At the DFT (PBEsol) level, KRbCu2C4 (No. 123) shows a median optical transition energy of 4.104 eV.

At the HSE06+D3(BJ) level, NbI5 (No. 2) shows a calculated min. direct gap of 1.466 eV and a hole effective mass (harmonic mean over directions) of 0.795 m_e.